Computed values

r²SCAN gives ThPd (001) (Pnma) (5.8 Å film) a specific surface energy of 1.43 J/m².

PBE0@PBE predicts that YAlN$_{2}$ (11-20) (P3m1) (5.2 Å film) has a VBM depth below vacuum of 4.91 eV.

PET-MAD-S 1.6 (machine-learned potential) gives Li$_{4}$La$_{4}$Si$_{5}$Ge (Cm) a G$_{Hill}$ of 40.52 GPa, a Young's modulus E in the Hill approximation of 99.48 GPa, a highest Γ-point phonon frequency of the simulation cell of 433.8 cm⁻¹, a mixing energy relative to Li$_{2}$La$_{2}$Ge$_{3}$ and Li$_{2}$La$_{2}$Si$_{3}$ in the Cmcm structure of 8.809 meV per atom, an isotropic Poisson ratio (VRH) of 0.227 and a longitudinal sound speed in the polycrystalline material of 5.082 km s⁻¹.

LDA gives nickel-site zinc (site 2 of 2) in CoNi$_{3}$Si$_{8}$ (Pmmm) (1 in 6) a unit cell dimension a of 3.833 angstrom, a b-axis length of 5.380 angstrom, a c lattice constant of 7.602 angstrom, an average distance from the dopant site to its 8 nearest neighbors of 2.437 angstrom and a volumetric strain based on volume per atom of 3.749 %.

GGA-PBEsol gives Pb$_{7}$S$_{5}$Te$_{2}$ (P-1) a unit cell dimension a of 4.287 angstrom, a b-axis length of 7.414 angstrom and a c lattice constant of 12.83 angstrom.

r²SCAN gives Ag$_{2}$InGaSe$_{4}$ (I-4) a highest Γ-point phonon frequency of the simulation cell of 235.4 cm⁻¹.

rVV10 gives yttrium orthoniobate (P2/c) a calculated minimum direct band gap of 3.833 eV. As measured, YNbO4 (C2/c) has an optical gap of 4.1 eV (absorbance spectrum).

GGA-PBEsol gives a neutral missing silicon atom (site 3 of 5) in PbGeSi$_{14}$ (P-42m) (32-atom cell) a calculated highest occupied to lowest unoccupied eigenvalue gap of 0.000 eV.

GGA-PBEsol gives a neutral missing tellurium atom (next to 4 Cd and 2 Sn) in Pb$_{2}$CdSn$_{3}$Te$_{6}$ (P4/mmm) (24-atom cell) a mean outward relaxation of the nearest neighbours around the defect of -0.091 angstrom and a maximum atomic displacement in the host lattice of 0.458 angstrom.

HSE06@PBE gives zinc-blende gallium monoarsenide (110) (F-43m) (4.1 Å film) a calculated minimum direct band gap of 2.399 eV. When bulk GaAs (zincblende, F-43m) is measured, the band gap is 1.43 eV.

GGA-PBE gives the (010) surface of BaS2 (C2/c) (9.6 Å film) a VBM depth below vacuum of 4.38 eV.

GGA-PBEsol predicts that a neutral Co vacancy in CoAl (R-3m) (32-atom cell) has an average DOS within approximately ±0.4 eV of the Fermi level of 0.886 states/eV per atom, a near-E$_{F}$ spin polarization of -27.12 % and a largest single-site spin moment (m$_{max}$) of 0.792 Bohr magnetons.

r²SCAN predicts that a neutral W vacancy (site 3 of 4) in TiW7 (P2/m) (32-atom cell, Ti-rich) (remark: doubtful: it includes the strain energy of another functional's geometry) has a defect formation energy of 4.43 eV.

GGA-PBEsol predicts that a (111) surface slab of MgZr$_{3}$ (about 10 Å thick) has an average DOS within approximately ±0.2 eV of the Fermi level of 1.260 states/eV per atom.

LDA+SOC predicts that a two-dimensional structure of InGaSe$_{2}$ (P3m1) (3 layers) (remark: doubtful) has a VBM depth below vacuum of 5.50 eV.

GGA-PBEsol predicts that a neutral missing tellurium atom (site 2 of 3) in In$_{4}$Te$_{5}$S (Cm) (30-atom cell, from the pure elements) has a defect formation energy of 1.35 eV.